DFT results

formula, space group, case, functional, remark, 900 K Seebeck coefficient when doped to 1e+18 carriers per cubic centimeter [μV/K], 900 K Seebeck coefficient when doped to 1e+19 carriers per cubic centimeter [μV/K], 900 K Seebeck coefficient when doped to 1e+20 carriers per cubic centimeter [μV/K], 900 K Seebeck coefficient when doped to 1e+21 carriers per cubic centimeter [μV/K]
PdLi2O2, Immm, conduction-band electrons, r2SCAN + spin-orbit coupling, -, -739, -542, -345, -165
Cu6TaVS8, P-4m2, electrons, r2SCAN + spin-orbit coupling, "The undoped crystal's own electrons and holes change the coefficient by 10 μV/K or more up to 10¹⁸ per cm³ at 900 K, and the second set's often at heavier doping and lower temperature too. Those values hang on the gap, and on giving electrons and holes the same relaxation time. r2SCAN usually makes a gap too narrow. HSE06 gives these bands a gap of 2.14 eV", -580, -564, -368, -175